According to LAK on r2SCAN geometries, an O atom (bonded to 4 In at 2.07 to 2.33 Å) in amorphous In-Ga-Zn-O (In:Ga:Zn = 2:1:1) (defect-free, melt-quenched sample 6) (remark: such values missed their lab check; a learned potential made the glass; the sign means little, as η is near 1) has a ¹⁷O QCC (C_Q) of -2.44 MHz. At the DFT-r2SCAN level, an O atom (bonded to 3 In and 1 Zn; 3.83 Å from the defect) at interstitial H (charge +1; as a hydroxyl; nearest metals Zn at 2.4 Å, In at 2.7 Å, In at 2.9 Å, In at 2.9 Å and In at 2.9 Å) in amorphous In-Ga-Zn oxide (In:Ga:Zn = 5:1:3) (remark: such values missed their lab check; a learned potential made the glass; includes a lasting rearrangement of the glass) shows a ¹⁷O QCC (C_Q) of 2.83 MHz and a η$_Q$ of 0.18. According to HSE06 on r2SCAN geometries, an O atom (neighbours In at 2.07 Å (which has 5 O), In at 2.17 Å (6 O), In at 2.24 Å (6 O); 2.66 Å from the defect) at an O vacancy (charge +2; the missing O was bonded to 4 In; nearest metals In at 2.1 Å, In at 2.2 Å, In at 2.3 Å, In at 2.7 Å and In at 3.5 Å) in a-In$_2$O$_3$ (remark: such values missed their lab check; a learned potential made the glass; the structure isn't a minimum in HSE06; includes a lasting rearrangement of the glass) has a ¹⁷O QCC (C_Q) of 4.60 MHz and a η$_Q$ of 0.70. According to LAK on r2SCAN geometries, an O atom (bonded to 2 In, 1 Ga and 1 Zn; 3.70 Å from the defect) at an O vacancy holding one H (charge -1; as H on metal; the missing O was bonded to 1 In, 1 Ga and 1 Zn; nearest metals Zn at 1.6 Å, Ga at 2.0 Å, In at 2.5 Å, Ga at 3.2 Å and Zn at 3.7 Å) in low-density a-InGaZnO$_4$ model with ρ = 4.75 g·cm⁻³ (remark: such values missed their lab check; a learned potential made the glass; metals trap two of the electrons, and in HSE06 such forms are almost never as stable as charge +1; the sign means little, as η is near 1) has a ¹⁷O QCC (C_Q) of -2.38 MHz.